Simulation summary

MoReS3Se (Pm) was studied in PBE+D3(BJ), where its lattice parameter a equals 5.534 Å, its b-axis length equals 3.140 Å, its cell length c equals 6.363 Å, its volumetric mass density equals 7.159 g/cm³, its nearest-neighbor distance averaged over all atoms equals 2.405 Å and its lattice angle β of the conventional cell equals 106.4 deg.
Within PBEsol, a 2D sheet of ScGeSbTe4 is found to have a lattice parameter a of 4.140 Å and a distance between the outermost atomic planes of 10.52 Å.